DFT results

Within HSE06 on r2SCAN+rVV10 geometries, Zn-doped antipolar orthorhombic Pbca ZrO$_{2}$ with 3.12% Zn on the cation sites and 1.56% charge-compensating O vacancies on the O sites (clamped to the polar phase's (111) plane at -2% biaxial strain, in its own lowest orientation, one quasi-random Zr31ZnO63 cell) (remark: not checked against measurements) is found to have a theoretical E$_{g}$ (counting any defect levels) of 5.2 eV. the gas-phase oxidative addition of SiH$_{2}$Cl$_{2}$ to RuH$_{2}$(PF$_{3}$)$_{3}$ to form RuH$_{2}$(SiH$_{2}$Cl)Cl(PF$_{3}$)$_{3}$ was studied in ωB97M-V//ωB97X-D3(BJ), where its Eckart transmission coefficient for the highest-energy transition state at 100 °C equals 1, its Eckart transmission coefficient for the highest-energy transition state at 200 °C equals 1, its Eckart transmission coefficient for the highest-energy transition state at 300 °C equals 1 and its Eckart transmission coefficient for the highest-energy transition state at 400 °C equals 1. a shorted capacitor of polar (Pca21) HfO2 (001) between Ti-ended TiN(111) electrodes (8 cation planes thick, rock-salt TiN strained to fit the film, abrupt single-domain model, polarization counted from cubic fluorite, with 1/2 O removed for each outermost cation at its top interface) was studied in PBEsol on r2SCAN+rVV10 geometries (remark: not checked against measurements; electrons in the film probably pin an interface's barrier; such voltages were far off in lab checks, mostly with the wrong sign), where its top-minus-bottom electron barrier asymmetry at D = 0, expressed as a voltage equals -0.30 V. Within DFT-HSE06, an O vacancy in amorphous In-Hf oxide (In:Hf = 5:1) (remark: a learned potential made the glass; probably too shallow; leaves out levels buried in the valence band; some of its traps are shallow in r2SCAN, and may ionise in a larger cell) is found to have a scatter (standard deviation) over sites of the occupied Kohn-Sham defect level, q = 0 of 0.45 eV. Within DFT-r2SCAN, Re on Ti's site in Ti2N (P42/mnm) (rich limits set by the pure elements or spontaneous vacancies, ignoring other compounds) (remark: not checked against measurements) is found to have a solution energy of Re under Ti-rich conditions, relative to bulk Re of 1.84 eV and a solution energy of Re under N-rich conditions, relative to bulk Re of -0.36 eV. Atomic sulfur adsorbed on the (0001) surface of Ru (ruthenium metal) (#194) (unreconstructed, with the A step (close-packed, with a square microfacet), on the vicinal (01-19) surface with terraces 10.5 Å wide on average, between A and B steps in turn, one S per 8.1 Å of step) was studied in r2SCAN+rVV10 on rescaled PBEsol geometries (remark: this method missed its lab check), where its step binding energy (most stable step site vs. most stable terrace site, positive if the step is favored) equals 0.28 eV, its ΔE$_{step}$ per unit step length (S, terrace → step) equals -34 meV/Å, its log10 of the step-to-terrace site occupancy ratio (most stable site of each, dilute Boltzmann estimate at 25 °C) equals 4.7, its log10 of the step-to-terrace site occupancy ratio (most stable site of each, dilute Boltzmann estimate at 200 °C) equals 3.0 and its log10 of the step-to-terrace site occupancy ratio (most stable site of each, dilute Boltzmann estimate at 400 °C) equals 2.1. Within HSE06 ΔSCF on r2SCAN+rVV10 geometries, a C atom (in C4H10AlO4; bonded to 3 H and Al) of the adsorbed product of the step O-AlMe(OiPr)* + O3 → O-AlMe(OCMe2-OOOH)* (earlier: AlMe2(OiPr) monomer binds at O-H and loses Me as CH4) on hydroxylated α-Al$_{2}$O$_{3}$(0001) surface with 15.3 bridging OH groups per nm² (coverage 0.73 per nm²) (remark: its lab check passed, but had no case like this; the product may have lower forms) is found to have a binding energy E$_{b}$ of the carbon 1s level with respect to the vacuum level of the surface without adsorbates (calibrated to one measured line) of 287.35 eV. Within r2SCAN+rVV10, polar orthorhombic (Pca21) Hf0.5Zr0.5O2 with Ga on 3.12% of the cation sites, Sc on 3.12% of the cation sites and compensating vacancies on 1.56% of the O sites (stress-free, one quasi-random Hf15Zr15GaScO63 cell) (remark: not checked against measurements) is found to have a theoretical E$_{g}$ (counting any defect levels) of 3.9 eV.